Calculated properties

## amorphous Ga-Zn oxide (Ga:Zn = 1:1), O atom (of a hydroxyl; neighbours Ga at 1.98 Å (which has 5 O), Zn at 1.98 Å (4 O), Zn at 2.00 Å (4 O); H at 1.019 Å; 1.02 Å from the defect) at interstitial H (charge +1; as a hydroxyl; nearest metals Zn at 2.3 Å, Ga at 2.3 Å, Zn at 2.4 Å, Ga at 2.6 Å and Ga at 2.6 Å)
DFT (r2SCAN) results
remark: such values missed their lab check; a learned potential made the glass
¹⁷O C_Q: -2.72 MHz
quadrupolar asymmetry: 0.21

## polar Pca2₁ Hf0.5Zr0.5O2 with cation-site La and anion-site Cl fractions of 6.25% and 3.12% respectively, zero stress, single Hf15Zr15La2O62Cl2 SQS, homogeneous polarization switching via Pbcm, O ions crossing the cation planes
HSE06 on r2SCAN+rVV10 geometries results
computed Eg (at the transition state): 5.15 eV

## unpassivated hexagonal La2O3(0001), etch step CH2F2(g) → CH2F (on 1 La and 1 O) + F (on 3 La), with the surface's La-O formed (CH2F2 breaking its C-F bond), simulation cell of 1.20 nm²
HSE06-D3(BJ)//r2SCAN+rVV10 results
remark: not checked against measurements
pre-reaction adsorption energy (negative = favorable): -0.38 eV
reaction energy ΔEr (product relative to isolated reactants): -1.90 eV

## alpha-Al2O3 in R-3c, complex of a carbon substitutional on aluminum and a zinc substitutional on aluminum, charge -1, spin 1/2, about C1 symmetry, nucleus: O with 1 C at 1.36 Å, 1 Zn at 2.02 Å and 2 Al at 2.06 to 2.15 Å, 1.36 Å from the atom with the most spin
hybrid DFT (HSE06) results
¹⁷O A-tensor eigenvalue of smallest magnitude: -0.80 MHz
oxygen-17 hyperfine interaction tensor eigenvalue with the middle absolute value: -3.33 MHz
principal component of A(¹⁷O) with the largest absolute value: -45.2 MHz
core-polarisation term of the isotropic ¹⁷O HFCC: 8.75 MHz

## single Ag atom adsorbed at an A-type, square-microfaceted step of Pd(111)
DFT (PBEsol) results
remark: the same calculation in r2SCAN+rVV10 missed its lab check on metal adatoms
adsorption energy at the step foot, relative to the free atom (negative = bound): -3.361 eV

## crystalline SnF4 in I4/mmm, etch reaction SnF4(s) + en(g) → SnF4(en)(g) (en = ethylenediamine)
r2SCAN+rVV10 results
overall reaction energy per removed atom: -0.35 eV

## surface reaction CH3CH2I_ads → CH2CH2I_ads + H_ads on Ru(0001) with 9.8 × 10¹⁴ cm⁻² of preadsorbed O, in-plane cell area 1.02 nm²
harmonic transition-state theory on r2SCAN+rVV10//rev-vdW-DF2 results
remark: the same calculation in rev-vdW-DF2 missed its lab check on clean surfaces' barriers; the barrier may be too high, as the path starts above the reactants' lowest state
lg(k_fwd/s⁻¹) at 200 °C: 0.8
lg(k_fwd/s⁻¹) at 300 °C: 2.8
lg(k_fwd/s⁻¹) at 400 °C: 4.1
log10 of the backward rate constant in site⁻¹ s⁻¹ at 300 °C and unit coverages: 8.6

## Ni(CH2CHCH2)(CH2CHCH)* dissociation to Ni(CH2CHCH2)* + CH2CHCH* on NiAl(100)-Al
harmonic transition-state theory on rev-vdW-DF2 results
remark: this method missed its lab check on barriers
lg(k_fwd/s⁻¹) at 200 °C: 6.7
lg(k_fwd/s⁻¹) at 300 °C: 7.9
lg(k_fwd/s⁻¹) at 400 °C: 8.7
log10 of the backward rate constant in site⁻¹ s⁻¹ at 300 °C and unit coverages: 4.4